Calculated properties

* bare W(110), reaction [S]* + SiH2I2 → I* + [S]SiH2I* at a full inhibitor layer of butanethiol (bound by BuSH → C4H9* + S* + ½ H2; 2.7 per nm²), 1.48 nm² cell, gas at 10 Pa: transition-state theory on optB88-vdW//r2SCAN+rVV10 (remark: not checked against measurements; with estimated vibrations) lg(k/s⁻¹) for the reaction starting from the adsorbed state, 400 °C 8.4
* amorphous SiO2 with 4.1 OH per nm², reaction [CHO2]* + Ru(EtCp)2 → EtCp* + [CHO2]Ru(EtCp) (Ru(EtCp)2 = bis(ethylcyclopentadienyl)ruthenium) at a full inhibitor layer of HCOOH (bound by HCOOH + OH* → CHO2* + H2O; 4.1 per nm²), less one molecule per cell,, 1.45 nm² cell, gas at 10 Pa: transition-state theory on ωB97M-V//r2SCAN+rVV10 (remark: not checked against measurements; from a constrained structure, not a true saddle; one patch of a glass that a learned potential made; the constraint may raise the top; the slab has a lower form; with estimated vibrations) lg(k/s⁻¹) for the reaction starting from the adsorbed state, 250 °C -25.6
* amorphous Si$_{3}$N$_{4}$ with 4.3 NH$_{2}$ and 4.3 NH per 100 Å² of surface, reaction [C2H3O2]* + Ru(C6H6)(chd) → [C2H3O2]Ru(C6H6)* + chd (Ru(C6H6)(chd) = (benzene)(1,3-cyclohexadiene)ruthenium) at a full inhibitor layer of acetic acid (bound by AcOH + NH2* → C2H3O2* + NH3; 4.3 per nm²), less one molecule per cell,, surface cell area 1.16 nm², p = 10 Pa: transition-state theory on HSE06-D3(BJ)//r2SCAN+rVV10 (remark: not checked against measurements; from a constrained structure, not a true saddle; its edge-sharing tetrahedra may be unusually reactive; one patch of a glass that a learned potential made; the slab has a lower form; the true top may be higher; with estimated vibrations) lg(k/s⁻¹) for the reaction starting from the adsorbed state, 250 °C -15.9
* amorphous HfO2 with 6.7 OH per nm², reaction [CH3O3S]* + HfCl4 → Cl* + [CH3O3S]HfCl3* at a full inhibitor layer of methanesulfonic acid (bound by MeSO3H + OH* → CH3SO3* + H2O; 4.2 per nm²), less one molecule per cell,, 1.19 nm² cell, gas at 10 Pa: transition-state theory on ωB97M-V//r2SCAN+rVV10 (remark: not checked against measurements; one patch of a glass that a learned potential made; other bonds change too; the reference layer relaxed to a lower form; with estimated vibrations) lg(k/s⁻¹) for the reaction starting from the adsorbed state, 250 °C 4.9
* a-Al$_{2}$O$_{3}$ slab with 7.2 surface OH per nm², reaction O-H* + Mo(PhEt)2 → O-Mo(PhEt)(PhEt·H)* (Mo(PhEt)2 = bis(ethylbenzene)molybdenum) at a full inhibitor layer of acetylacetone (enol) (bound by Hacac + OH* → C5H7O2* + H2O; 3.6 per nm²), surface cell area 1.11 nm², p = 10 Pa: transition-state theory on rev-vdW-DF2//r2SCAN+rVV10 (remark: not checked against measurements; a higher saddle may lie on the way; crowded by its periodic images; one patch of a glass that a learned potential made; the slab has a lower form; with estimated vibrations) lg(k/s⁻¹) for the reaction starting from the adsorbed state, 250 °C -33.7
* Si(100)-2×1:H, with a single H on every dimer atom, reaction B2H6 → B2H5* + H* (opening one of the surface's Si-Si bonds), surface cell area 1.18 nm², p = 10 Pa: transition-state theory on ωB97M-V//r2SCAN+rVV10 (remark: r2SCAN+rVV10 missed its lab check on sticking probabilities; a lower path may exist; with estimated vibrations) lg(k/s⁻¹) for the reaction starting from the adsorbed state, 250 °C -19.4
* bare Ru(0001), reaction Ti(NMe2)4 → Ti(NMe2)3* + NMe2* (Ti(NMe2)4 = tetrakis(dimethylamido)titanium) at a full inhibitor layer of acetic acid (bound by AcOH → C2H3O2* + ½ H2; 7.6 per nm²), less one molecule per cell,, 1.57 nm² cell, gas at 10 Pa: transition-state theory on optB88-vdW//r2SCAN+rVV10 (remark: not checked against measurements; a surface atom is drawn up, over an unknown barrier; from a constrained structure, not a true saddle; with estimated vibrations) lg(k/s⁻¹) for the reaction starting from the adsorbed state, 250 °C -48.7
* bare Mo(110), reaction Hf(NMe2)4 → Hf(NMe2)3* + NMe2* (Hf(NMe2)4 = tetrakis(dimethylamido)hafnium) at a full inhibitor layer of aniline (bound by aniline → C6H6N* + ½ H2; 2.6 per nm²), 1.54 nm² cell, gas at 10 Pa: transition-state theory on rev-vdW-DF2//r2SCAN+rVV10 (remark: not checked against measurements; from a constrained structure, not a true saddle; with estimated vibrations) lg(k/s⁻¹) for the reaction starting from the adsorbed state, 250 °C -22.0
* bare Cu(111) surface, reaction PhPO3H2 → C6H6O3P* + H* (by C-H scission; PhPO3H2 = phenylphosphonic acid), surface cell area 0.88 nm², p = 10 Pa: transition-state theory on optB88-vdW//r2SCAN+rVV10 (remark: r2SCAN+rVV10 missed its lab check on sticking probabilities; with estimated vibrations) lg(k/s⁻¹) for the reaction starting from the adsorbed state, 250 °C -4.5
* clean TiN(100), reaction [C2H3O2]* + Mo(PhEt)2 → [C2H3O2]Mo(PhEt)* + PhEt (Mo(PhEt)2 = bis(ethylbenzene)molybdenum) at a full inhibitor layer of acetic acid (bound by AcOH → C2H3O2* + ½ H2; 5.6 per nm²), less one molecule per cell,, surface cell area 1.78 nm², p = 10 Pa: transition-state theory on rev-vdW-DF2//r2SCAN+rVV10 (remark: not checked against measurements; from a constrained structure, not a true saddle; with estimated vibrations) lg(k/s⁻¹) for the reaction starting from the adsorbed state, 250 °C -19.3